Computed values

Task: estimate the r2SCAN with HSE06 band edges result for the Mo_V defect in t-lanthanum vanadate (remark: further charges may be stable).
Answer: no. of unpaired e⁻ (charge +1) 0.00 and no. of unpaired e⁻ (charge 0) 1

Q: What does r2SCAN with HSE06 band edges give for the C_O defect in SrWON2 [P1] (1a site at (0.25, 0.75, 0.27))?
A: The no. of unpaired e⁻ (charge +4) is 0.00, the no. of unpaired e⁻ (charge +3) is 1 and the no. of unpaired e⁻ (charge -2) is 0.00.

Q: What does r2SCAN+rVV10 with HSE06 band edges give for the F_S defect in WSeS (tungsten sulfoselenide) [P-6m2]?
A: The no. of unpaired e⁻ (charge +1) is 0.00 and the no. of unpaired e⁻ (charge 0) is 1.

Task: estimate the r2SCAN with HSE06 band edges result for the O_i defect in K2CdO2 [Pbcn].
Answer: no. of unpaired e⁻ (charge 0) 0.00, no. of unpaired e⁻ (charge -1) 1 and no. of unpaired e⁻ (charge -2) 0.00

Task: estimate the r2SCAN with HSE06 band edges result for the Mn_Cu defect in AgCuHgSiS4 [I-4] (remark: further charges may be stable).
Answer: no. of unpaired e⁻ (charge +1) 5

Task: estimate the r2SCAN with HSE06 band edges result for the S_Zn defect in Zn3Se2S [Cc] (4a site at (0.02, 0.42, 0.01)).
Answer: no. of unpaired e⁻ (charge +2) 0.00, no. of unpaired e⁻ (charge +1) 1, no. of unpaired e⁻ (charge 0) 0.00, no. of unpaired e⁻ (charge -1) 1 and no. of unpaired e⁻ (charge -2) 0.00

Task: estimate the r2SCAN+rVV10 with HSE06 band edges result for the Te_Al defect in chalcopyrite lithium aluminum telluride.
Answer: no. of unpaired e⁻ (charge +3) 0.00, no. of unpaired e⁻ (charge +1) 0.00, no. of unpaired e⁻ (charge 0) 1, no. of unpaired e⁻ (charge -1) 0.00, no. of unpaired e⁻ (charge -2) 1 and no. of unpaired e⁻ (charge -3) 0.00

Q: What does r2SCAN+rVV10 with HSE06 band edges give for the Cu_La defect in La3CuSnSe7 [P63] (remark: further charges may be stable)?
A: The no. of unpaired e⁻ (charge 0) is 0.00, the no. of unpaired e⁻ (charge -1) is 1 and the no. of unpaired e⁻ (charge -2) is 0.00.